DFT results

With scalar-relativistic r²SCAN, we obtain for an isolated pair of neutral Mn and Pd atoms (lowest electronic state found, the interaction energy over the bare nuclei's repulsion) (remark: not checked against measurements) a V(r)/[Z₁Z₂e²/(4πε₀r)] at a separation of 0.6 Å of 0.0366, a V(r)/[Z₁Z₂e²/(4πε₀r)] at a separation of 0.7 Å of 0.0233, a V(r)/[Z₁Z₂e²/(4πε₀r)] at a separation of 0.8 Å of 0.0152, a V(r)/[Z₁Z₂e²/(4πε₀r)] at a separation of 0.9 Å of 0.0102, a V(r)/[Z₁Z₂e²/(4πε₀r)] at a separation of 1 Å of 0.00697 and a V(r)/[Z₁Z₂e²/(4πε₀r)] at a separation of 1.1 Å of 0.00473.